Simulation summary

## La3Pt9ZnB2 (P-3m1)
HSE12s results
DOS within ~0.4 eV of E_F: 0.171 states/eV per atom

## triclinic Hf₂TiMo₃N₆ (P1, No. 1), neutral vacancy on the N sublattice (site 1 of 2), 36 atoms/cell
hybrid DFT (HSE06) results
DOS within ~0.4 eV of E_F: 0.245 states/eV per atom

## tetragonal MoRu₂Ni₂ (I4mm, No. 107), Pb dopant on a Mo site, 1 in every 5 substituted
DFT (PBEsol) results
DOS within ~0.4 eV of E_F: 1.266 states/eV per atom

## monoclinic CdSn₆ZnO₈ (Pm, No. 6), neutral vacancy on the O sublattice (site 6 of 8), 32 atoms/cell
DFT (LDA) results
DOS within ~0.4 eV of E_F: 0.128 states/eV per atom

## tetragonal Mo₅Ir₄Rh (P4/mmm, No. 123)
vdW-DF3-opt1 results
DOS within ~0.4 eV of E_F: 0.644 states/eV per atom

## 6R-TaS₂
vdW-DF-C09 results
remark: doubtful: a reported test of magnetic order or of stability may not show what is said of it
DOS within ~0.4 eV of E_F: 0.524 states/eV per atom

## Pt5Zn2Al (Pbam)
SCAN+rVV10 results
DOS within ~0.4 eV of E_F: 0.366 states/eV per atom

## tetragonal Hf₃Si₂ (P4/mbm, No. 127), Ga dopant on a Si site, 1 in every 12 substituted
DFT (PBEsol) results
DOS within ~0.4 eV of E_F: 0.662 states/eV per atom

## hexagonal Ti₄AuInN₂ (P6̄m2, No. 187), neutral Ti on the Au site, 32 atoms/cell
vdW-DF-cx results
DOS within ~0.4 eV of E_F: 0.653 states/eV per atom

## orthorhombic RuB₂, Y dopant on a Ru site, 1 in every 8 substituted
hybrid DFT (HSE06) results
DOS within ~0.4 eV of E_F: 0.197 states/eV per atom

## 4H-Ag
r²SCAN+SOC results
DOS within ~0.4 eV of E_F: 0.248 states/eV per atom

## tetragonal TaRhNi₂ (P4/mmm, No. 123)
DFT (r2SCAN) results
DOS within ~0.4 eV of E_F: 0.452 states/eV per atom
Hill-averaged shear modulus G_H: 124.2 GPa
Young's modulus E in the Hill approximation: 320.7 GPa
elastic constant C11: 386.3 GPa
elastic constant C12: 212.7 GPa
elastic constant C13: 184.7 GPa

## monoclinic Pd₃NiGe₄ (Pm, No. 6)
AM05 results
DOS within ~0.4 eV of E_F: 0.307 states/eV per atom

## rhombohedral CoAg (R3̄m, No. 166)
BEEF-vdW results
DOS within ~0.4 eV of E_F: 1.020 states/eV per atom
DOS spin polarization near E_F: -73.36 %
maximum local spin moment: 1.743 μB

## hexagonal ordered MnAs₀.₅Sb₀.₅ (P6̄m2, No. 187), Bi dopant on a Sb site, 25% Bi-doped
DFT (LDA) results
DOS within ~0.4 eV of E_F: 0.864 states/eV per atom
DOS spin polarization near E_F: -31.97 %
net spin magnetisation per cell: 20.74 μB
maximum local spin moment: 2.590 μB

## 9R-BaRuO₃ (R3̄m, No. 166), Sn dopant on a Ru site (site 2 of 2), 1 in every 6 substituted
r²SCAN+rVV10 results
remark: doubtful: the average over energy may be far from the value at the Fermi level itself, and can even change the other way
DOS within ~0.4 eV of E_F: 0.572 states/eV per atom